Computed values

hexagonal Pu2Ga [P6_3/mmc, #194] by r²SCAN → K0 57 GPa
Sc5Ge2Se2 [Cmce] by r²SCAN → K0 82 GPa